Q: What does MACE-MPA-0 (machine-learned potential) give for Ga5AlSb3As3 [P3m1]?
A: The average volume per atom is 26.8 A^3/atom.